PET-OMat-S+D3(BJ) (machine-learned potential) predicts that the (11-20) face of sodium niobium oxide (No. 161) (10.8 Å film) has a surface energy per unit area of 1.1 J m⁻².
HSEsol predicts that a bismuth-on-germanium substitution (BiGe) in cubic indium germanate (1 in 8) has a calculated max. energy gap near EF of 0.858 eV, a calculated energy gap between occupied and unoccupied states of 0.492 eV, a net spin magnetization integrated over the cell of 1 Bohr magnetons and a maximum site-projected spin moment of 0.184 Bohr magnetons. Experiment gives undoped In2Ge2O7 (C2/m) a band gap of 4.43 eV.
LDA+U predicts that SrCaPbTiO6 (I-4) (remark: doubtful) has a reciprocal of the direction-averaged inverse hole effective mass of 3.661 m_e.
HSE06@PBE predicts that the (11-20) face of wurtzite cadmium telluride (No. 186) (7.0 Å film) has a VBM depth below vacuum of 5.9 eV. In the lab, CdTe (F-43m) shows an ionisation energy of 5.8 eV.
SevenNet-l3i5 (machine-learned potential) gives the (010) face of Ga2AlInP4 (No. 8) (4.0 Å film) a surface energy per unit area of 0.5 J m⁻².
PBE predicts that MoWTaN3 (No. 146) has a DOS within ~0.4 eV of EF of 0.475 states/eV per atom.
PBEsol predicts that the (110) face of L10 FeNi (No. 123) (8.7 Å film) has a magnetic moment of 1.7 μ_B/atom.
rev-vdW-DF2 gives a nanosheet of SnCuO2 (No. 99) (1 layer) a work function of 5.3 eV.
PW91 predicts that the (11-20) face of Al2PAs (No. 160) (5.9 Å film) (remark: doubtful: it includes the strain energy of another functional's geometry) has a surface energy per unit area of 0.9 J m⁻².
HSE06 gives rocksalt sodium iodide a calculated bandgap of 4.8 eV. As measured, it has a band gap of 5.8 eV.
PBE gives Al2Ga2SiGeO10 (No. 1) a calculated bandgap of 3.3 eV.
WC gives Cl substituting for O (site 1 of 2) in Cs3TaO8 (I-42m) (1 in 16) a net spin magnetization integrated over the cell of 1 Bohr magnetons and a maximum site-projected spin moment of 0.506 Bohr magnetons.
PBEsol gives the (010) face of NiFeB (No. 46) (5.0 Å film) an average nearest-neighbor distance ⟨dNN⟩ of 2.003 Å, a height difference between the highest and lowest nuclei in the film of 4.066 Å and a minimum nearest-neighbour distance of 1.944 Å.
PBE gives the (11-20) surface of Ge4SiC3 (P3m1) (5.0 Å film) a DOS within ~0.2 eV of EF of 0.271 states/eV per atom.
r²SCAN predicts that the (11-20) face of Al4AsSb3 (No. 160) (10.7 Å film) has a VBM depth below vacuum of 5.2 eV.
PET-MAD-S 1.6 (machine-learned potential) predicts that the (010) face of WNb (No. 65) (11.2 Å film) has a surface energy per unit area of 2.8 J m⁻².